Simulation summary

Calculations on the reaction Rh(EtCp)(chd)* + H* → Rh(chd)* + EtCpH* on Rh(211) (EtCpH: 1-ethylcyclopentadiene, chd: 1,3-cyclohexadiene) with rev-vdW-DF2 (remark: this method missed its lab check; an adsorbate's ring lies on the surface, and has nearly left its metal; the path may rise further; only an estimate, as no saddle converged) yield an activation barrier with respect to the separately adsorbed reactants of 2.88 eV.

Calculations on the reaction Ru(C6H6)(chd)* + O* → Ru(cyclo[CH2CHCHCHCHCH])(C6H6)* + OH* on Ru(10-15) precovered with 5.9 O per nm² (1.69 nm² cell, chd: 1,3-cyclohexadiene) with r2SCAN+rVV10//rev-vdW-DF2 (remark: the same calculation in rev-vdW-DF2 missed its lab check on clean surfaces' barriers; the layer rearranges into a higher form than its reference, and a lower one may exist; an adsorbate's ring lies on the surface, and has nearly left its metal; the barrier may be far too high, as the path may not begin at the reactant's lowest pose; the search may have missed a lower arrangement of the layer) yield an activation barrier with respect to the separately adsorbed reactants of 1.77 eV.

With RPBE//rev-vdW-DF2, we obtain for *SiH$_4$ + *F → *SiH$_3$ + *HF on tetragonal MoSi$_2$(112), Si-terminated, with 16.9 F/nm² preadsorbed (supercell area of 1.24 nm²) (remark: the surface itself rearranges; the layer has a lower arrangement that the search missed; the layer rearranges into a lower form than its reference; may include a further rebuilding of the surface; the barrier may be too low, as DFT didn't follow the whole path) an activation barrier with respect to the separately adsorbed reactants of 2.64 eV.

With optB88-vdW//rev-vdW-DF2, we obtain for the reaction Co(tmeda)Cl2* + SiH3* → Co(tmeda)Cl* + SiH3Cl* on Si-terminated CoSi2(111) (tmeda: tetramethylethylenediamine) (remark: the same calculation in rev-vdW-DF2 missed its lab check; only an estimate, as no saddle converged) an activation barrier with respect to the separately adsorbed reactants of 0.38 eV.

With RPBE//rev-vdW-DF2, we obtain for ZrCl4* + AlCl2* → AlCl3* + ZrCl3* on the Al-terminated (110) surface of D0₂₃ ZrAl3 (remark: close to its periodic image, so may depend on the cell's size) an activation barrier with respect to the separately adsorbed reactants of 0.68 eV.

With optB88-vdW//rev-vdW-DF2, we obtain for the reaction MoO2Cl2* + SiCl3* → MoO2Cl* + SiCl4* on Si-terminated Mo5Si3(110) (remark: the same calculation in rev-vdW-DF2 missed its lab check) an activation barrier with respect to the separately adsorbed reactants of 1.04 eV.

With RPBE//rev-vdW-DF2, we obtain for the reaction CH$_3$CH$_2$OH* + Cl* → CH$_3$CH$_2$O* + HCl* on Mo(110) precovered with 8.0 Cl per nm² (supercell area of 1.12 nm²) (remark: the layer rearranges into a higher form than its reference, and a lower one may exist; the barrier may be too high, as the path starts above the reactants' lowest state) an activation barrier with respect to the separately adsorbed reactants of 1.30 eV.

With r2SCAN+rVV10//rev-vdW-DF2, we obtain for the reaction CH$_2$CH* + O* → C$_2$H$_2$* + OH* on the Ir(100) surface (remark: the same calculation in rev-vdW-DF2 missed its lab check) an activation barrier with respect to the separately adsorbed reactants of 1.06 eV.

With r2SCAN+rVV10//rev-vdW-DF2, we obtain for the reaction Cu(P(CH3)3)(Cp)* + H* → Cu(P(CH3)3)* + CpH* on Al/Cu-terminated η2-CuAl(001) (axes b < c < a) (remark: the same calculation in rev-vdW-DF2 missed its lab check; the saddle is only one stage's, and another may be higher; DFT didn't follow the whole path) an activation barrier with respect to the separately adsorbed reactants of 0.71 eV.

Calculations on the step in which adsorbed Al(C$_2$H$_5$)$_2$ and adsorbed NiCl$_2$ react to give adsorbed Al(C$_2$H$_5$)$_2$Cl and adsorbed NiCl on Al-terminated Ni$_2$Al$_3$(10$\bar{1}$1) with RPBE//rev-vdW-DF2 (remark: the saddle is only one stage's, and another may be higher; DFT didn't follow the whole path) yield an activation barrier with respect to the separately adsorbed reactants of 0.46 eV.

Calculations on the reaction CH$_3$NC(CH$_3$)O* + O* → CH$_3$C(O)NCH$_2$* + OH* on the Cu(111) surface with RPBE//rev-vdW-DF2 yield an activation barrier with respect to the separately adsorbed reactants of 1.11 eV.

Calculations on the reaction Al(CH3)3Cl* + NiCl* → Al(CH3)2Cl* + Ni(CH3)Cl* on Ni(111) with RPBE//rev-vdW-DF2 (remark: a bond is so stretched that an adsorbate may be little more than its pieces; the path may rise further; the path may not begin at the reactant's pose; only an estimate, as no saddle converged) yield an activation barrier with respect to the separately adsorbed reactants of 0.36 eV.

With r2SCAN+rVV10//rev-vdW-DF2, we obtain for the reaction of surface-bound SiH$_4$ with one chlorine adatom to yield SiH$_3$ and HCl, both adsorbed, on the Si-terminated (210) face of HfSi (b axis shortest, a axis longest) (remark: the same calculation in rev-vdW-DF2 missed its lab check; the path's real top is probably higher; only an estimate, as no saddle converged; a reactant or product has no intact minimum) an activation barrier with respect to the separately adsorbed reactants of 2.10 eV.

With rev-vdW-DF2, we obtain for the elementary step Ti(CH$_3$)Cl$_3$(ads) + H(ads) → Ti(CH$_3$)Cl$_2$(ads) + HCl(ads) on C54-TiSi$_2$(131) (Si/Ti termination, axes a < b < c) (remark: this method missed its lab check; the path's real top is probably higher; probably too high; only an estimate, as no saddle converged; a reactant or product has no intact minimum) an activation barrier with respect to the separately adsorbed reactants of 2.18 eV.

Calculations on the reaction CHCHCHC* + O* → CCHCHC* + OH* on the Pt(111) surface with rev-vdW-DF2 (remark: this method missed its lab check) yield an activation barrier with respect to the separately adsorbed reactants of 1.37 eV.

Calculations on the reaction CH3C(CH)(CH3)NH2* + O* → CH3C(C)(CH3)NH2* + OH* on W(110) with optB88-vdW//rev-vdW-DF2 (remark: the same calculation in rev-vdW-DF2 missed its lab check) yield an activation barrier with respect to the separately adsorbed reactants of 1.38 eV.